First-principles data

- vacant O site near the boundary between non-crystalline Al$_{2}$O$_{3}$ and non-crystalline In$_{3}$GaZn$_{2}$O$_{8}$, depth in a-Al$_{2}$O$_{3}$ = 2.2 Å, relative to interface 1: r2SCAN (remark: one site in one model; shallow levels aren't counted; a nearby site is lower; a lower state of another sort isn't counted; a lower structure may be missing) equilibrium charge state over the entire bandgap of amorphous In$_{3}$GaZn$_{2}$O$_{8}$ 2 e
- near-interface Sn_In plus H in an a-HfO$_{2}$/a-In$_{3}$GaZn$_{2}$O$_{8}$ stack, depth in a-In$_{3}$GaZn$_{2}$O$_{8}$ = 6.6 Å, relative to interface 1: HISS (remark: one site in one model; shallow levels aren't counted) equilibrium charge state over the entire bandgap of amorphous In$_{3}$GaZn$_{2}$O$_{8}$ 2 e